TASK on r2SCAN geometries predicts that diamond (Fd-3m) with Bi_C defects at a concentration of 2.8×10²¹ cm⁻³ (site fraction 1.56%) (periodic array of neutral dopants, at the undoped r2SCAN lattice, no spin-orbit coupling) (remark: the same calculation in HSE06 missed its lab check; its carriers are neither clearly free nor bound) has a theoretical dopant-induced band-gap change ΔEg between host-derived band edges of -0.509 eV.

LAK on r2SCAN+rVV10 geometries predicts that 2H-MoS2 (P63/mmc) with O on 2.08% of the S sites (7.7×10²⁰ cm⁻³) (bulk layered crystal, periodic array of neutral dopants, at the undoped r2SCAN+rVV10 lattice, no spin-orbit coupling) (remark: the same calculation in HSE06 missed its lab check; other states lie between the host-like edges) has a theoretical dopant-induced band-gap change ΔEg between host-derived band edges of 0.011 eV.

HSE06 on r2SCAN geometries gives CdTe (F-43m) with P on 3.12% of the Te sites (4.5×10²⁰ cm⁻³) (periodic array of neutral dopants, at the undoped r2SCAN+rVV10 lattice, no spin-orbit coupling) (remark: this method missed its lab check) a theoretical dopant-induced band-gap change ΔEg between host-derived band edges of -0.046 eV.

LAK on r2SCAN+rVV10 geometries predicts that 2H-MoTe2 (space group P63/mmc) with Br replacing 1% of the Te atoms (2.6×10²⁰ cm⁻³) (bulk layered crystal, periodic array of neutral dopants, at the undoped r2SCAN+rVV10 lattice, site symmetry m, no spin-orbit coupling) (remark: not checked against measurements; another form is close in energy, and other methods may prefer it; other states lie between the host-like edges) has a theoretical dopant-induced band-gap change ΔEg between host-derived band edges of 0.009 eV.

HSE06 on r2SCAN geometries predicts that InP (F-43m) at 6.25% Ga occupancy of the In site (1.2×10²¹ Ga atoms per cm³) (periodic array of neutral dopants, at the undoped r2SCAN+rVV10 lattice, no spin-orbit coupling) (remark: this method missed its lab check) has a theoretical dopant-induced band-gap change ΔEg between host-derived band edges of -0.037 eV.

r²SCAN predicts that BP (F-43m) with O on 6.25% of the P sites (2.7×10²¹ cm⁻³) (periodic array of neutral dopants, at the undoped r2SCAN lattice, site symmetry 3m, no spin-orbit coupling) (remark: not checked against measurements; other states lie between the host-like edges) has a theoretical dopant-induced band-gap change ΔEg between host-derived band edges of 0.217 eV.

r²SCAN predicts that InGaZnO4 (space group R3m) with 6.25% La substitution on the Ga sublattice (7.7×10²⁰ cm⁻³) (crystal with Ga and Zn in separate layers, periodic array of neutral dopants, at the undoped r2SCAN lattice, no spin-orbit coupling) (remark: the same calculation in HSE06 missed its lab check) has a theoretical dopant-induced band-gap change ΔEg between host-derived band edges of 0.081 eV.

LAK on r2SCAN geometries predicts that ZnSe (F-43m) at 6.25% Al occupancy of the Zn site (1.4×10²¹ Al atoms per cm³) (periodic array of neutral dopants, at the undoped r2SCAN lattice, no spin-orbit coupling) (remark: the same calculation in HSE06 missed its lab check) has a theoretical dopant-induced band-gap change ΔEg between host-derived band edges of 0.023 eV.

LAK on r2SCAN+rVV10 geometries gives 2H-MoS2 (space group P63/mmc) with Os replacing 4.17% of the Mo atoms (7.7×10²⁰ cm⁻³) (bulk layered crystal, periodic array of neutral dopants, at the undoped r2SCAN+rVV10 lattice, site symmetry mm2, no spin-orbit coupling) (remark: not checked against measurements; other states lie between the host-like edges) a theoretical dopant-induced band-gap change ΔEg between host-derived band edges of 0.055 eV.

LAK on r2SCAN geometries gives wz-CdS (P6_3mc) with Ga substituting on 6.25% of the Cd sites, 1.2×10²¹ cm⁻³ (periodic array of neutral dopants, at the undoped r2SCAN+rVV10 lattice, no spin-orbit coupling) (remark: the same calculation in HSE06 missed its lab check) a theoretical dopant-induced band-gap change ΔEg between host-derived band edges of -0.205 eV.

r²SCAN gives BAs (space group F-43m) doped with 5.7×10²⁰ cm⁻³ Mg occupying 1.56% of the B sublattice (periodic array of neutral dopants, at the undoped r2SCAN lattice, no spin-orbit coupling) (remark: the same calculation in HSE06 missed its lab check) a theoretical dopant-induced band-gap change ΔEg between host-derived band edges of -0.143 eV.

r²SCAN predicts that 4H-SiC (space group P6₃mc) in which Zn replaces 2.78% of the C atoms (1.3×10²¹ cm⁻³) (periodic array of neutral dopants, site beside 4 Si (hexagonal), at the undoped r2SCAN lattice, site symmetry 3m, no spin-orbit coupling) (remark: not checked against measurements; another form is close in energy, and other methods may prefer it) has a theoretical dopant-induced band-gap change ΔEg between host-derived band edges of 0.221 eV.

LAK on r2SCAN geometries gives Sc-substituted AlN (P63mc, Al-site dopant fraction 2.78%, dopant concentration 1.3×10²¹ cm⁻³) (periodic array of neutral dopants, at the undoped r2SCAN lattice, no spin-orbit coupling) (remark: the same calculation in HSE06 missed its lab check) a theoretical dopant-induced band-gap change ΔEg between host-derived band edges of 0.051 eV.

r²SCAN predicts that InSb (space group F-43m) doped with 2.3×10²⁰ cm⁻³ Sn occupying 1.56% of the In sublattice (periodic array of neutral dopants, at the undoped r2SCAN+rVV10 lattice, no spin-orbit coupling) (remark: the same calculation in HSE06 missed its lab check) has a theoretical dopant-induced band-gap change ΔEg between host-derived band edges of -0.041 eV.

TASK on r2SCAN geometries gives rutile GeO2:Sn (P42/mnm) with Sn_Ge on 2.08% of Ge sites, 7.5×10²⁰ cm⁻³ (periodic array of neutral dopants, at the undoped r2SCAN lattice, no spin-orbit coupling) (remark: the same calculation in HSE06 missed its lab check) a theoretical dopant-induced band-gap change ΔEg between host-derived band edges of 0.050 eV.

TASK on r2SCAN geometries gives BAs (F-43m) at 3.12% C occupancy of the As site (1.1×10²¹ C atoms per cm³) (periodic array of neutral dopants, at the undoped r2SCAN lattice, no spin-orbit coupling) (remark: the same calculation in HSE06 missed its lab check) a theoretical dopant-induced band-gap change ΔEg between host-derived band edges of -0.001 eV.